formula  symmetry  system  method  E_f (unrelaxed) [eV]
chalcopyrite AlCuSe2  -  neutral V_Cu center, Cu-rich limit  r2SCAN  0.41
2H-NbS2  P63/mmc  neutral S vacancy, S-rich  r2SCAN+rVV10  3.25